Calculated properties

trigonal ordered Cd<sub>0.375</sub>Zn<sub>0.625</sub>S<sub>0.75</sub>Se<sub>0.25</sub> (P3m1, trigonal) | MACE-MPA-0 (machine-learned potential) | lowest optical phonon at the zone centre (negative if imaginary) 19.18 cm⁻¹